Simulation summary

ωB97M-V//ωB97X-D3(BJ) run on gas-phase ligand exchange Ni(acac)2 + SiH3N(CH3)2 → Ni(N(CH3)2)(acac) + SiH3OC(CH3)(CHC(CH3)(O)), acac: acetylacetonate (remark: not checked against measurements; a ground state's spin is unsure; a far lower saddle may exist) finished: H(TS) − H(separated reactants) at 298 K for triplet step 1 of 2 = 38.5 kJ/mol
r²SCAN+rVV10 run on aluminum–gadolinium co-doped tetragonal HfO2 (P42/nmc), on 6.25% and 6.25% of cation sites respectively, with 3.12% of O sites vacant as compensation, 0 GPa, Hf28Al2Gd2O62 quasirandom supercell, single configuration (remark: not checked against measurements; the tetragonal cell is distorted, and is tetragonal only on average) finished: mean high-frequency relative permittivity = 4.57
ωB97M-V/C-PCM//B3LYP-D4 run on Si–Si bond cleavage by water in the Si cluster model Si(OH)3-SiF3 in the aqueous phase, associative route in pure H₂O, 3 explicit waters in addition to the reactants (remark: this method missed its lab check) finished: G(reactant complex) − G(separated reactants) at 25 °C = 6.9 kJ/mol, relative Gibbs energy of TS1 (Si-O formation, 25 °C, separated reactants taken as zero) = 32.1 kJ/mol, G_rel of the 1st intermediate (adduct, T = 25 °C, referenced to separated reactants) = 32.9 kJ/mol, G_rel(TS2) for Si-Si scission and H transfer (T = 25 °C, isolated reactants = 0) = 57.9 kJ/mol, Gibbs free energy of the second intermediate (bond cleaved, new group on the central atom) relative to the separated reactants at 25 °C = 25.0 kJ/mol, G_rel of the 3rd TS (H transfer, T = 25 °C, zero at separated reactants) = 16.9 kJ/mol
rev-vdW-DF2 run on substitutional I at the Ni site 3.3 Å below the Ni/Si-terminated NiSi(010) surface, c > a > b cell setting (remark: this method missed its lab check on pure metals; metastable, as a structure with a displaced host atom lies over 1 eV lower; reference state: metastable, as a structure with a displaced host atom lies lower) finished: energy of segregation from the corresponding site 5.0 Å deep to this site (negative if favorable) = -0.32 eV
rev-vdW-DF2//r²SCAN+rVV10 run on HfF4 (-111) surface, reaction Hf(OCH3)2* + F* + CH3OH(g) → Hf(OCH3)3* + HF(g) at a top Hf atom (originally bonded to 6 F), surface unit cell of 1.78 nm² (remark: not checked against measurements; a state may be metastable) finished: energy of reaction for ligand uptake = 0.26 eV
harmonic transition-state theory on optB88-vdW//rev-vdW-DF2 run on RuCl2(CO)3* dissociation to RuCl(CO)3* + Cl* on CH3/Ru(0001) with 3.9 CH3 species/nm², 1.02 nm² surface supercell (remark: the same calculation in rev-vdW-DF2 missed its lab check on clean surfaces' barriers; may be too fast, as any rise to the separated fragments isn't counted) finished: log10 γ (reaction probability per gas-phase collision with the surface, no blocking by the layer, 300 °C) = 0.0
HSE06 on r²SCAN geometries run on amorphous oxide with a metal composition of In:Ga:Zn = 2:1:3, O atom (bonded to 1 In, 1 Ga and 2 Zn; 3.01 Å from the defect) at an O vacancy holding one H (charge -1; as H on metal; the missing O was bonded to 1 In and 3 Zn; nearest metals In at 1.6 Å, Zn at 2.0 Å, Zn at 2.0 Å, Zn at 2.2 Å and Zn at 3.1 Å) (remark: such values missed their lab check; a learned potential made the glass; it may ionize in a larger cell; metals trap two of the electrons, and in HSE06 such forms are almost never as stable as charge +1) finished: ¹⁷O quadrupole coupling C_Q (eQV_zz/h) = 2.16 MHz
r2SCAN meta-GGA run on amorphous indium gallium oxide with an atomic In:Ga ratio of 1:1, 10 O atoms (those within 4 Å of the defect) at an O vacancy (charge 0; the missing O was bonded to 3 In and 1 Ga; nearest metals Ga at 1.5 Å, In at 2.0 Å, In at 2.4 Å, In at 2.5 Å and Ga at 3.5 Å) (remark: not checked against measurements; a learned potential made the glass) finished: average O 1s XPS binding-energy shift (initial-state approximation, referenced to the same atoms without the defect) = 0.02 eV
HISS run on an O vacancy in amorphous In-Zn oxide (In:Zn = 1:2), 156-atom sample no. 5 (remark: a learned potential made the glass; not checked against measurements; corrected for the glass's own relaxation) finished: E_m (long-range, from the deepest site), q = +2 = 1.83 eV
DFT (PBEsol) run on Mo segregant at the Ta-terminated Cu(111)/WC-type TaN(0001) coincidence interface, areal solute density 1/0.66 nm⁻², commensurate 4:3 surface cells, θ = 30°, ε(TaN) = -0.6%, -0.6% (remark: not checked against measurements; an idealized interface, with no sites tried inside the TaN) finished: segregation energy at the most stable site, relative to a substitutional site in bulk Cu (negative = favorable segregation) = -1.03 eV
r2SCAN meta-GGA run on tetragonal SrTiO3 [I4/mcm, no. 140], complex formed by interstitial H and the O vacancy, defect charge +1, on the O site having 2 Ti neighbours at 1.96 Å and 4 Sr neighbours at 2.67–2.85 Å (remark: the H fills the vacancy) finished: Sr Bader charge (one atom, 4.8 Å from the defect center) = 1.63 e, average Bader charge of 2 O atoms 5.5 Å from the defect center = -1.29 e
r2SCAN meta-GGA run on AlAs [F-43m, no. 216], relaxed shear on the (111) plane in the [11-2] direction at a fixed hydrostatic pressure of −2 GPa, stress and strain measured from equilibrium at that pressure finished: volume strain ε_V under 21% applied shear strain = -1.4 %, volume strain ε_V under 24.5% applied shear strain = -2.0 %, volume strain ε_V under 28% applied shear strain = -2.6 %, volume strain ε_V under 31.5% applied shear strain = -3.4 %, volume strain ε_V under 35% applied shear strain = -4.2 %, volume strain ε_V under 38.5% applied shear strain = -5.2 %
PBEsol on r²SCAN geometries run on OsAl [Pm-3m, no. 221], vacancy-mediated migration of Mn, occupying the Al lattice site, associated with a missing Al atom (remark: not checked against measurements; activation energies built on it missed their lab check) finished: migration barrier in all three dimensions = 4.85 eV, highest transition-state energy among the impurity hops, referenced to the ground-state impurity–vacancy complex = 4.85 eV
rev-vdW-DF2 run on pristine NiAl(110), ordered monolayer of the thiol C6H5F9S (R-SH → RS* + ½ H2, R = 1H,1H,2H,2H-perfluorohexyl), molecular coverage 2.89 nm⁻², 1 per periodic cell (remark: this kind of calculation missed its lab check; such tilts were far too large) finished: tail-group tilt (from surface normal) = 52 °
DFT (PBEsol) run on Ag [Fm-3m, no. 225], Ru solute substituting for Ag at the edge dislocation with Burgers vector 1/2⟨110⟩, b = 1/2⟨110⟩, line direction ⟨112⟩, slip plane (111), defect spacing of 9.9 Å along the line finished: d_NN(Ru) in the bulk = 2.83 Å, Löwdin atomic charge on Ru (bulk) = -0.36 e
DFT (PBEsol) run on bare Al(111), band of the bend of CH bonded to two C and Ru (mixed with the bend of CH bonded to two C; the 3rd highest in wavenumber of 6 such; 3 modes per cell) at the reacting site after the step RuCp2 → Ru(C5H5)* + C5H5*, 1.1 nm² cell (remark: such values missed their lab check in r2SCAN+rVV10; the product may have lower forms) finished: ω_harm (intensity-weighted mean) = 1029 1/cm
transition-state theory on PBEsol run on Pt adatom on Ir(110) (remark: the same calculation in r2SCAN+rVV10 missed its lab check on barriers; the prefactor is assumed, and may be tenfold off) finished: rate per path of the adatom exchange mechanism with a surface-layer atom at 25 °C = 3.4e-10 s⁻¹, rate per path of the adatom exchange mechanism with a surface-layer atom at 100 °C = 7.6e-06 s⁻¹, rate per path of the adatom exchange mechanism with a surface-layer atom at 250 °C = 0.69 s⁻¹, rate per path of the adatom exchange mechanism with a surface-layer atom at 400 °C = 390 s⁻¹
HSE06 hybrid DFT run on α-GaN, complex formed by Cd replacing Ga and Al replacing Ga, charge 0, spin 1/2, about Cs symmetry, nucleus: Ga with 4 N at 1.92 to 1.96 Å, 5.16 Å from the atom with the most spin, mean of 2 alike finished: ⁶⁹Ga quadrupole coupling constant = -7.02 MHz, asymmetry parameter of the electric-field-gradient (EFG) tensor = 0.68, N↑ − N↓ in the atom's Voronoi cell = 0.002 electrons, PAW-sphere s spin population of the atom = -0.001 electrons, p-projected spin magnetization within the atom's PAW sphere = 0.002 electrons, integrated d spin density inside the atomic PAW sphere = 0.003 electrons
binary-encounter-Bethe (BEB) theory on G0W0 levels//ωB97X-D3(BJ) run on gaseous Cu(acac)(SMe2), name: (acetylacetonato)(dimethyl sulfide)copper (remark: not checked against measurements) finished: peak total electron-impact ionisation cross-section = 30.5 Å², electron energy at the ionization cross section maximum = 82 eV
r2SCAN meta-GGA run on Cl at the coincidence interface of Ru(0001) with bcc Ta(110), solute coverage 1 atom per 0.76 nm², 6:5 coincidence cell, 19.5° rotation, Ta strained 0.2% and -1.8% (remark: not checked against measurements; an idealized interface, with no sites tried inside the Ta; the conductor would break within itself first) finished: energy of segregation to the free tantalum fracture surface from substitutional solution in bulk ruthenium (negative when exothermic) = -7.27 eV
r2SCAN meta-GGA run on monoclinic ZrO2, complex formed by Ca replacing Zr and C replacing O, charge -2, on the O site with 3 Zr at 2.05 to 2.16 Å, atom: Ca with 6 O at 2.20 to 2.38 Å, part of the defect finished: ground-state Bader charge of Ca = 1.55 e
HSE06 ΔSCF on r²SCAN geometries run on amorphous In-Ga-Zn oxide (In:Ga:Zn = 1:3:2), Ga atom (with a share of the trapped electrons; neighbours O at 1.89, 1.89 and 1.91 Å; nearest metal Ga at 2.38 Å; 1.74 Å from the defect) at an O vacancy holding one H (charge -1; as H on metal; the missing O was bonded to 2 Ga and 1 Zn; nearest metals Ga at 1.5 Å, Ga at 1.7 Å, Zn at 2.3 Å, Ga at 3.2 Å and Ga at 3.3 Å) (remark: not checked against measurements; a learned potential made the glass; metals trap two of the electrons, and in HSE06 such forms are almost never as stable as charge +1; without the cell's charged background, about 0.2 eV higher per unit of positive charge) finished: XPS chemical shift ΔE_b of the Ga 2p level relative to its mean in the defect-free film = -0.49 eV
r²SCAN+rVV10 run on (0001) surface of AlN with an F : top-Al ratio of 3 : 4, loaded with 4.0 HF/nm², surface unit cell of 1.00 nm² (remark: a rebuilt layer, which a real surface needn't reach; the polar slab has an unscreened field) finished: pre-modification mean Bader charge, lifted surface Al bonded to 3 added F = 2.52 e, mean q_Bader(Al) after modification, lifted surface Al bonded to 3 added F atoms = 2.64 e, mean length of the intact back bonds to F before the modification (lifted surface Al bonded to 3 F of the added atoms) = 2.103 Å, mean length of the intact back bonds to F after the modification (lifted surface Al bonded to 3 F of the added atoms) = 1.864 Å
HSE06 on r²SCAN geometries run on amorphous oxide with a metal composition of In:Ga:Zn = 1:4:1, O atom (bonded to 1 In and 2 Ga; 2.70 Å from the defect) at an O vacancy holding one H (charge +1; as H on metal; the missing O was bonded to 3 Ga and 1 Zn; nearest metals Ga at 1.8 Å, Ga at 2.0 Å, Ga at 2.4 Å, Zn at 2.6 Å and Ga at 3.6 Å) (remark: such values missed their lab check; a learned potential made the glass) finished: ¹⁷O quadrupole coupling C_Q (eQV_zz/h) = 5.95 MHz
harmonic transition-state theory on RPBE//rev-vdW-DF2 run on reaction Hf(cyclo[CCHCHCHCH])CpCl* → Hf(cyclo[CCHCHCHCH])(Cp)* + Cl* on Hf/N-terminated HfN(100) finished: log10 k_fwd (s⁻¹) at 200 °C = 3.1, log10 k_fwd (s⁻¹) at 300 °C = 4.7, log10 k_fwd (s⁻¹) at 400 °C = 5.8, log10 of the reverse rate constant in s⁻¹ at 300 °C, per site at unit coverages = 4.3
rev-vdW-DF2 run on CO adsorbed on Si-terminated IrSi(011) (axes b < a < c) precovered with 2.5 Cl per nm², 1.57 nm² cell finished: net adsorbate charge (Bader partitioning of the electron density) = -0.21 e, change in work function due to adsorption = 0.08 eV, largest harmonic frequency of the adsorbed species = 1847 1/cm
HSE06 hybrid DFT run on hexagonal La2O3, complex formed by the O vacancy and Hf replacing La, charge -3, spin 1, on the O site with 4 La at a mean 2.39 Å, about Cs symmetry, nucleus: La with 6 O at 2.38 to 3.01 Å, with the most spin (remark: hardly checked against measurements for such a metal; the ground state is unsure; the orbital term is left out, and may be large; the isotropic part lacks core polarization) finished: ¹³⁹La isotropic hyperfine coupling constant = 55.0 MHz, b(¹³⁹La) (A∥ = a_iso + 2b) = -5.68 MHz
r2SCAN meta-GGA run on amorphous gallium zinc oxide with an atomic Ga:Zn ratio of 1:1, 11 O atoms (those within 4 Å of the defect) at interstitial H (charge -1; as H on metal; nearest metals Zn at 1.6 Å, Zn at 1.8 Å, Ga at 3.1 Å, Ga at 3.1 Å and Zn at 3.3 Å) (remark: not checked against measurements; a learned potential made the glass; usually not the lowest form at this charge; without the cell's charged background, about 0.2 eV higher per unit of positive charge) finished: average O 1s XPS binding-energy shift (initial-state approximation, referenced to the same atoms without the defect) = -0.10 eV
r2SCAN meta-GGA run on Mg at the coincidence interface of Ir(111) with cubic (3C) SiC(111) terminated by Si, areal solute density 1/0.77 nm⁻², commensurate 4:3 surface cells, θ = 30°, ε(SiC) = 1.9%, 1.9% (remark: this method missed its lab check; an idealized interface, with no sites tried inside the SiC; the conductor would break within itself first; includes a transfer of charge that parted faces wouldn't have) finished: Rice-Wang change in work of separation per solute atom, solute on the SiC fracture surface (negative if embrittling) = 0.55 eV, change in interfacial work of separation ΔW_sep per area, solute on the SiC side after fracture = 0.11 J/m^2
r²SCAN on r²SCAN+rVV10 geometries run on hydroxylated anatase TiO2(001), with 4.7 terminal OH per nm², C atom (in C7H20NSi, which has no bond to the surface; bonded to 3 H and Si; C-Si 1.87 Å) of reacted SiMe3(NEt2) (turned into C7H20NSi (with H from the slab, with no bond to the surface)), coverage 0.78 per nm² (remark: the real surface's full reconstruction is left out; other products may be lower) finished: Bader charge on C in the ground state = -0.75 e, QTAIM charge of C in the presence of the core hole, including the hole's charge = -1.41 e, Bader electron gain ΔN of the adsorbate in response to core ionization (overestimates the transferred charge) = 0.06
r²SCAN+rVV10 run on hydroxyl-covered MgO(111) bearing 13.1 bridge-bonded OH per nm², C atom (in CF; bonded to F, and to O of the surface) of reacted CF2 (split into CHFO (with OH from the slab, with no bond to the surface) and F (on Mg)), 1.09 nm⁻² coverage (remark: other products may be lower) finished: interatomic distance between bonded C and F atoms = 1.34 Å, distance from adsorbate C to the bonded surface O atom = 1.27 Å, height above the topmost non-hydrogen atom of the adsorbate-free surface = 2.7 Å
TASK on r²SCAN geometries run on Sn-substituted GaN (P63mc, N-site dopant fraction 2.78%, dopant concentration 1.2×10²¹ cm⁻³), non-SOC calculation, ordered array of neutral impurities, host at its undoped r2SCAN lattice constants (remark: not checked against measurements) finished: calculated lowest minority-spin in-gap impurity band centre, E − E_VBM = 1.43 eV, calculated bottom of the lowest minority-spin impurity band in the gap, above the valence band edge = 1.37 eV, calculated upper band edge of the lowest minority-channel dopant band within the bandgap, referenced to the VBM = 1.46 eV, filling of the lowest minority-spin dopant-induced band in the energy gap = 100 %, share on Sn of the lowest minority-spin impurity band in the gap = 34 %, weight of the lowest minority-spin in-gap impurity band on the atoms neighboring Sn = 23 %